Calculated properties

BiO4Y (P2/c, No. 13) by r²SCAN, harmonic -> r2SCAN-calculated lowest optical vibrational frequency at Γ (minus sign for imaginary modes) 85 cm-1, highest Γ-point phonon frequency without LO-TO splitting (r2SCAN) 635 cm-1, lowest cell-doubling phonon frequency (r2SCAN, negative if imaginary) 45 cm-1, r2SCAN imaginary soft-mode frequency (most negative value, 0 if none) 0 cm-1, highest lattice vibrational frequency from the r2SCAN meta-GGA 662 cm-1, r²SCAN mean phonon frequency 326 cm-1
GeO5Sn3 (P2_1, No. 4) by r²SCAN, harmonic -> r2SCAN-calculated lowest optical vibrational frequency at Γ (minus sign for imaginary modes) 33 cm-1, highest Γ-point phonon frequency without LO-TO splitting (r2SCAN) 757 cm-1, lowest cell-doubling phonon frequency (r2SCAN, negative if imaginary) 21 cm-1, r2SCAN imaginary soft-mode frequency (most negative value, 0 if none) 0 cm-1, highest lattice vibrational frequency from the r2SCAN meta-GGA 760 cm-1, r²SCAN mean phonon frequency 295 cm-1
AlPtSc (Pnma, No. 62) by r²SCAN, harmonic -> r2SCAN-calculated lowest optical vibrational frequency at Γ (minus sign for imaginary modes) 52 cm-1, highest Γ-point phonon frequency without LO-TO splitting (r2SCAN) 343 cm-1, lowest cell-doubling phonon frequency (r2SCAN, negative if imaginary) 30 cm-1, r2SCAN imaginary soft-mode frequency (most negative value, 0 if none) 0 cm-1, highest lattice vibrational frequency from the r2SCAN meta-GGA 343 cm-1, r²SCAN mean phonon frequency 191 cm-1
Al16Co3Sc4 (P4/mmm, No. 123) by r²SCAN, harmonic -> r2SCAN-calculated lowest optical vibrational frequency at Γ (minus sign for imaginary modes) 92 cm-1, highest Γ-point phonon frequency without LO-TO splitting (r2SCAN) 388 cm-1, lowest cell-doubling phonon frequency (r2SCAN, negative if imaginary) -46 cm-1, r2SCAN imaginary soft-mode frequency (most negative value, 0 if none) -46 cm-1, highest lattice vibrational frequency from the r2SCAN meta-GGA 388 cm-1
AuInTe2 (Ibam, No. 72) by r²SCAN+rVV10, harmonic -> r2SCAN-calculated lowest optical vibrational frequency at Γ (minus sign for imaginary modes) 19 cm-1, highest Γ-point phonon frequency without LO-TO splitting (r2SCAN) 194 cm-1, lowest cell-doubling phonon frequency (r2SCAN, negative if imaginary) -15 cm-1, r2SCAN imaginary soft-mode frequency (most negative value, 0 if none) -15 cm-1, highest lattice vibrational frequency from the r2SCAN meta-GGA 196 cm-1
PtSnO4 (I41md) by r²SCAN, harmonic -> r2SCAN-calculated lowest optical vibrational frequency at Γ (minus sign for imaginary modes) 48 cm-1, highest Γ-point phonon frequency without LO-TO splitting (r2SCAN) 787 cm-1, lowest cell-doubling phonon frequency (r2SCAN, negative if imaginary) 79 cm-1, r2SCAN imaginary soft-mode frequency (most negative value, 0 if none) 0 cm-1, highest lattice vibrational frequency from the r2SCAN meta-GGA 788 cm-1, r²SCAN mean phonon frequency 399 cm-1
Ti4Ni2P3 (Amm2) by r²SCAN, harmonic -> r2SCAN-calculated lowest optical vibrational frequency at Γ (minus sign for imaginary modes) 161 cm-1, highest Γ-point phonon frequency without LO-TO splitting (r2SCAN) 435 cm-1, lowest cell-doubling phonon frequency (r2SCAN, negative if imaginary) 108 cm-1, r2SCAN imaginary soft-mode frequency (most negative value, 0 if none) 0 cm-1, highest lattice vibrational frequency from the r2SCAN meta-GGA 457 cm-1, r²SCAN mean phonon frequency 261 cm-1
Ta5Ga3 (I4/mcm) by r²SCAN, harmonic -> r2SCAN-calculated lowest optical vibrational frequency at Γ (minus sign for imaginary modes) 80 cm-1, highest Γ-point phonon frequency without LO-TO splitting (r2SCAN) 281 cm-1, lowest cell-doubling phonon frequency (r2SCAN, negative if imaginary) 63 cm-1, r2SCAN imaginary soft-mode frequency (most negative value, 0 if none) 0 cm-1, highest lattice vibrational frequency from the r2SCAN meta-GGA 284 cm-1, r²SCAN mean phonon frequency 163 cm-1